Computed values

The Ti_{Mg}-Ga_{Mg} associate in magnesia (charge 0, spin 1/2, about C2v symmetry, nucleus: Mg with 6 O at 2.01 to 2.12 Å, 5.0 Å from the atom with the most spin, mean of 2 alike) was studied in hybrid DFT (HSE06) (remark: this charge is never the stable one; the isotropic part lacks core polarization), where its magnesium-25 hyperfine interaction along the principal axis of weakest coupling equals 0.79 MHz, its ²⁵Mg HFC principal component A_ii (middle in magnitude) equals 0.88 MHz and its ²⁵Mg HFC principal component A_ii (largest in magnitude) equals 0.96 MHz.